Simulation summary

As measured, WSe2 (P63/mmc) has a cohesive energy of 5.13 eV per atom (heats of formation). As measured, WSe2 (hexagonal, P63/mmc) has a density of 9.2 g/cm³ (298 K). Calculations on 3R-tungsten diselenide in No. 160 with r²SCAN+rVV10 yield a mass density of 9.13 g cm⁻³, an energy relative to the most stable decomposition products of -612 meV per atom and a cohesive energy E<sub>c</sub> of 5.21 eV atom⁻¹.
When Sc2O3 (Ia-3) is measured, the thermal conductivity is 16.5 W/(m K) (single crystal). With Boltzmann equation in r²SCAN, we obtain for cubic scandia in No. 206 (temperature: 300) an average lattice thermal conductivity at room temperature from the Boltzmann transport equation with r2SCAN of 14.16 W/(m·K), a lattice thermal conductivity along the least conductive direction at room temperature (r2SCAN) of 14.2 W/(m·K), a lattice thermal conductivity anisotropy ratio κ<sub>max</sub>/κ<sub>min</sub> at room temperature (BTE, r2SCAN) of 1.00, a mean relative phonon linewidth at room temperature (BTE, r2SCAN) of 1.20 % and a wave-like tunneling fraction of the lattice thermal conductivity at room temperature from the Boltzmann transport equation with r2SCAN of 9.00 %.
Calculations on Pd<sub>7</sub>Zn<sub>3</sub> in No. 123 (spin-orbit: if heavy) with phonons alone in r²SCAN, at 300 K yield a r2SCAN electron-phonon resistivity at room temperature, SOC-corrected where applicable of 3.52 μΩ cm and an electron mean free path λ at room temperature (r2SCAN, with any SOC correction) of 31.9 nm.
Calculations on Ra<sub>6</sub>IrPt in No. 146 with r2SCAN meta-GGA yield an elastic shear modulus of 5 GPa and an elastic modulus (E) of 13 GPa.
In the lab, CdP2 (α, Pna21) shows a density of 4.19 g/cm³ (single crystal, directly measured density). Calculations on beta-CdP2 in P43212 with r2SCAN meta-GGA yield a mass density of 4.13 g cm⁻³, an energy relative to the most stable decomposition products of -46 meV per atom and a cohesive energy E<sub>c</sub> of 2.82 eV atom⁻¹.
With Boltzmann equation in PET-MAD, on a structure that the potential relaxed and DFT didn't, we obtain for SnGeSi2 in P-4m2 (temperature: 300) a coherence fraction κ<sub>C</sub>/κ<sub>L</sub> at room temperature (MLIP, BTE) of 0.06 %, a fractional four-phonon scattering rate Γ<sub>4</sub>/Γ<sub>tot</sub> of heat-carrying phonons at room temperature from the Boltzmann transport equation (BTE) using an ML interatomic potential of 16.3 %, a phonon mean free path at 50% cumulative lattice thermal conductivity at room temperature (BTE, machine-learning potential) of 621.7 nm, a lattice thermal conductivity κ<sub>a</sub> at room temperature (Boltzmann transport, ML potential) of 61.86 W/(m·K), a phononic thermal conductivity κ<sub>ph</sub> parallel to the crystallographic b axis at room temperature from the BTE with a machine learning potential (MLP) of 61.86 W/(m·K) and a lattice thermal conductivity along the c axis at room temperature (BTE, MLIP) of 53.16 W/(m·K).
Calculations on Na<sub>2</sub>AuP in No. 63 (temperature: 600, bands: hse06, carriers: electrons, doping: 19) with strained cells' stresses (r²SCAN) yield a P-wave modulus M as provided to AMSET of 58 GPa.
With r2SCAN meta-GGA, we obtain for Cs<sub>2</sub>LiTaO<sub>4</sub> in No. 36 an elastic shear modulus of 9 GPa and an elastic modulus (E) of 25 GPa.
Calculations on CaCu<sub>6</sub>O<sub>8</sub> in No. 225 with r2SCAN meta-GGA yield a V/N of 13 Å3/atom.
Calculations on MgAs<sub>2</sub>O<sub>6</sub> in No. 162 with HSE06 hybrid DFT yield a calculated band-gap energy of 5.5 eV.
With r2SCAN meta-GGA, we obtain for MgNb<sub>6</sub>O<sub>16</sub> in No. 8 an E<sub>f</sub> of -2.9 eV atom⁻¹.
With HSE06+D3, we obtain for Ga<sub>2</sub>As<sub>2</sub>HBr in No. 156 a calculated band-gap energy of 2.0 eV.